First-principles data

a freestanding MgO thin film with (110) surfaces and 10 cation layers derived from the Fm-3m rocksalt structure ((2×2) cell, 7 H2O(ads)/50 Å² on each side) was studied in r2SCAN+rVV10 (remark: not checked against measurements; some molecules are loosely bound and turn easily; sensitive to the arrangement of H), where its absolute electrostatic potential energy difference between the vacuum regions on either side of the slab equals 0.01 eV and its ionization potential change ΔI compared with the bare slab (bulk valence band top to vacuum level, both faces averaged) equals 1.31 eV.

Within r2SCAN, an O atom (neighbours Ga at 1.88 Å (which has 4 O), In at 2.03 Å (5 O), In at 2.11 Å (3 O); 3.15 Å from the defect) at an O vacancy (charge 0; the missing O was bonded to 1 In and 2 Ga; nearest metals In at 1.6 Å, Ga at 1.6 Å, Ga at 2.5 Å, Ga at 3.3 Å and Ga at 3.6 Å) in reduced-density amorphous InGaZnO4 (ρ = 4.75 g cm⁻³) (remark: such values missed their lab check; a learned potential made the glass; includes a lasting rearrangement of the glass) is found to have an oxygen-17 quadrupolar coupling C_Q of 4.90 MHz and a quadrupolar asymmetry of 0.41.

Within a mean-field microkinetic model on r2SCAN+rVV10//rev-vdW-DF2 (worse than guessing on published processes), thermal (plasma-free) ALD of Ru on Ru(0001), Ru(chd)(CO)3 + CH3CH2OH chemistry (doses: 10 Pa for 2 s then 100 Pa for 10 s, with 5 s purges, chd: 1,3-cyclohexadiene) (remark: this model missed its lab check; the model has no sink for the precursor's carbon, so any that stays limits growth; no growth of Ru, with solid C favoured; that may be false, as this functional puts deposition too far uphill; not yet steady) is found to have a net Ru atom uptake per ALD cycle at 100 °C of 0.13 atoms/nm².

Within transition-state theory on HSE06-D3(BJ)//r2SCAN+rVV10, the reaction O-Mo(NtBu)2(NMe2)* + NH3 → O-Mo(NtBu)2(NH2)* + HNMe2 (co-reactant's ligand exchange; following O-H* + Mo(NtBu)2(NMe2)2 → O-Mo(NtBu)2(NMe2)* + HNMe2; the grafted Mo is bonded to one O of the surface) on hydroxylated α-cristobalite SiO2(101) with 4.9 single silanols per nm² (periodic surface cell, 1.63 nm²) (remark: r2SCAN+rVV10 missed its lab check on barriers; a higher saddle may lie on the way; a lower path may exist) is found to have a log10(rate/s⁻¹) per free site from the gas at 1 Torr, 100 °C of -5.2, a log10(rate/s⁻¹) per free site from the gas at 1 Torr, 200 °C of -3.7, a log10(rate/s⁻¹) per free site from the gas at 1 Torr, 300 °C of -2.7, a log10(rate/s⁻¹) per free site from the gas at 1 Torr, 400 °C of -2.0, a log10 k (s⁻¹) for barrier crossing from the adsorbed state, 100 °C of -2.9 and a log10 k (s⁻¹) for barrier crossing from the adsorbed state, 200 °C of 0.2.

Within RPBE-D3//r2SCAN+rVV10, atomic H adsorbed on hydroxylated monoclinic ZrO2(-111), with 2.3 terminal OH, 2.3 bridging OH and 2.3 H2O per nm² (coverage 0.75 per nm²) (remark: not checked against measurements) is found to have an E_ads (negative for stable adsorption) of -0.74 eV and an adsorption energy relative to ½ H2 of 1.55 eV.

Within r2SCAN on r2SCAN+rVV10 geometries, a Br atom (in Br3Si; bonded to Si; one of 3 alike) of reacted SiBr4 (split into Br3HOSi (with OH from the slab, with no bond to the surface) and Br (on Al)) on amorphous Al2O3 surface at a coverage of 7.2 OH per nm² (adsorbed at an areal density of 0.90/nm²) (remark: one small patch, and a learned potential made the glass; the surface is metastable, as it has a lower form; other products may be lower) is found to have a ground-state partial charge on Br from Bader analysis of -0.67 e, an atoms-in-molecules (AIM) charge on Br with the core vacancy present and its charge counted of 0.06 e, a gain in QTAIM electron population of the adsorbate due to the core hole (exaggerates the charge transfer) of 0.11 and a difference between the highest and lowest initial-state Br 3d5/2 shifts of like atoms of 0.27 eV.

Within PBEsol, polar orthorhombic Hf0.5Zr0.5O2 (space group 29) with cation-site Ca at 3.12% and compensating O vacancies on 1.56% of the O sublattice ((001) epitaxial film, -1% biaxial strain, alloy modeled by one Zr16Hf15CaO63 SQS, polarization reversal of 32 formula units along the lowest path found without constraints) (remark: not checked against measurements) is found to have a polarization reversal barrier of 29.8 meV per formula unit.

Within HSE06 on r2SCAN+rVV10 geometries, polar orthorhombic (Pca21) Hf0.25Zr0.75O2 with uncompensated vacancies on 6.25% of the O sites (stress-free, one quasi-random Zr24Hf8O60 cell, uniform polarization reversal with oxygen crossing the cation planes, through Pbcm) is found to have a calculated Eg (at the transition state) of 2.05 eV.